Calculated properties

With r²SCAN, we obtain for Sr2BiSnO6 [P21/c] a formation energy from the elements of -2.20 eV per atom.

Calculations on orthorhombic perovskite OsSrO₃ with r²SCAN yield a formation energy from the elements of -1.94 eV per atom.

Calculations on Ta3SnC2 [P63/mmc] with r²SCAN yield a formation energy from the elements of -0.47 eV per atom.

With r²SCAN+rVV10, we obtain for Y₂LaCs₃Se₆ [C2/m, monoclinic] a formation energy from the elements of -2.06 eV per atom.

With r²SCAN+U, we obtain for IrCu₂AgCl₈ [P1̄, triclinic] a formation energy from the elements of -0.67 eV per atom.

Calculations on Ag (metallic silver) [Fm3̄m, cubic] with r²SCAN yield a formation energy from the elements of 0.00 eV per atom.

With r²SCAN, we obtain for Ga₂Sc₄O [I4/mmm, tetragonal] a formation energy from the elements of -1.34 eV per atom.

With r²SCAN+rVV10, we obtain for Rb2HfS3 [Cmcm] a formation energy from the elements of -1.74 eV per atom.

Calculations on La₆SbTe₃S₂ [C2/m, monoclinic] with r²SCAN+rVV10 yield a formation energy from the elements of -1.98 eV per atom.

Calculations on NaBeAsO4 [I-4] with r²SCAN yield a formation energy from the elements of -2.08 eV per atom.

Calculations on ZrNb2Mn9 [R-3m] with r²SCAN yield a formation energy from the elements of -0.01 eV per atom.

Calculations on BaZn₂As₂O₈ [P2₁/c, monoclinic] with r²SCAN yield a formation energy from the elements of -1.89 eV per atom.

With r²SCAN+U, we obtain for YVO3 [Imma] a formation energy from the elements of -3.23 eV per atom.

With r²SCAN+U, we obtain for Pb2CeMnO6 [C2/m] a formation energy from the elements of -2.13 eV per atom.

With r²SCAN+rVV10, we obtain for TcTl₂I₄Cl₂ [C2/m, monoclinic] a formation energy from the elements of -0.72 eV per atom.

With r²SCAN, we obtain for La2Cu2Ga [Cmmm] a formation energy from the elements of -0.35 eV per atom.

Calculations on Au₆Ag₆Ca [Immm, orthorhombic] with r²SCAN yield a formation energy from the elements of -0.19 eV per atom.

With r²SCAN+rVV10, we obtain for CsCe2S6 [Immm] a formation energy from the elements of -1.71 eV per atom.

With r²SCAN+rVV10, we obtain for MgY₂Te₄ [C2/m, monoclinic] a formation energy from the elements of -1.48 eV per atom.

Calculations on Nb₈Ge [Fmmm, orthorhombic] with r²SCAN yield a formation energy from the elements of -0.08 eV per atom.

With r²SCAN, we obtain for Zr₂KF₈ [C2/m, monoclinic] a formation energy from the elements of -3.80 eV per atom.

With r²SCAN, we obtain for IrBiSr₂O₆ [R3̄, rhombohedral] a formation energy from the elements of -1.89 eV per atom.

Calculations on Cu2NpRuO8 [Cmmm] with r²SCAN+U yield a formation energy from the elements of -1.60 eV per atom.

Calculations on Mo₂LuRbO₈ [P3̄m1, trigonal] with r²SCAN yield a formation energy from the elements of -2.60 eV per atom.

Calculations on CrP₄O₁₂ [P1̄, triclinic] with r²SCAN+U yield a formation energy from the elements of -2.24 eV per atom.

With r²SCAN, we obtain for Fe₇P₄ [P6̄m2, hexagonal] a formation energy from the elements of -0.25 eV per atom.

Calculations on RuYP [P6̄2m, hexagonal] with r²SCAN yield a formation energy from the elements of -1.18 eV per atom.

Calculations on Sn₈AgPd₂ [C2/m, monoclinic] with r²SCAN yield a formation energy from the elements of -0.05 eV per atom.

With r²SCAN+rVV10, we obtain for C₈H₆O₂N₂S₄ [P1̄, triclinic] a formation energy from the elements of -0.15 eV per atom.

Calculations on Pb₂Cd₂CaSr [P3m1, trigonal] with r²SCAN yield a formation energy from the elements of -0.54 eV per atom.

With r²SCAN, we obtain for HfZrSb [Pnma] a formation energy from the elements of -0.65 eV per atom.

With r²SCAN, we obtain for Ti₃Te₂Se₂ [C2/m, monoclinic] a formation energy from the elements of -1.05 eV per atom.